Task: estimate the r2SCAN+D3(BJ)-ATM+SOC result for the (110) surface of WPd4Au (Pmmm) (4.5 Å film).
Answer: work function 4.98 eV

Task: estimate the r2SCAN result for the (010) facet of V₇Ru₅ intermetallic (Cmmm) (d_slab = 18.9 Å).
Answer: work function 4.76 eV

Q: What does PBEsol give for the (100) surface of Ag4Al5 (I4/mmm) (4.3 Å film)?
A: The work function is 4.34 eV.

Task: estimate the LDA result for a 2D sheet of nickel gallium telluride Ni₃GaTe₂ (P6₃/mmc) (1 ML).
Answer: work function 4.33 eV

Task: estimate the BEEF-vdW result for a sheet of ZrBrCl (R3m) (4 layers) (remark: doubtful).
Answer: work function 4.59 eV

Q: What does vdW-DF3-opt1 give for the (001) facet of hafnium zinc carbide Hf₂ZnC (Cmcm) (d_slab = 4.5 Å)?
A: The work function is 3.74 eV.

Q: What does optB88-vdW give for the (110) facet of FePt₅Zn₄ intermetallic (P4/mmm) (d_slab = 7.9 Å)?
A: The work function is 4.54 eV.

Task: estimate the PBEsol result for the (100) facet of copper manganese bismuth selenide CuMnBiSe₃ (P2₁/m) (d_slab = 15.1 Å) (remark: not the ground state).
Answer: work function 4.63 eV

Q: What does r2SCAN give for the (0001) surface of Ag3CuIn3 (P63/mmc) (11.2 Å film)?
A: The work function is 4.32 eV.

Task: estimate the rVV10 result for a sheet of TaMoTe4 (Pmn21) (1 layer).
Answer: work function 4.96 eV

Q: What does BEEF-vdW give for a (100) film of Lu2Ni2In (about 7 Å thick, with Y for the outermost Lu)?
A: The work function is 3.33 eV.

Task: estimate the SOGGA result for a (101̄0) slab of Cu₅Al intermetallic (~8 Å slab cut parallel to the {11-20} planes of the hexagonal parent structure).
Answer: work function 4.55 eV